Calculated properties

formula	space group	case	functional	result
ordered Sn0.25Si0.75O2	P2/m	(001) biaxial strain, ε = +1.6%	PBEsol	hole effective mass (harmonic mean over directions) 1.308 mₑ; strain energy 5.670 meV per atom; average in-plane stress (σ_xx + σ_yy)/2 (tensile > 0) 6.702 GPa
GaAl3As3Sb	Ima2	-	LAK	m_e* 0.16 mₑ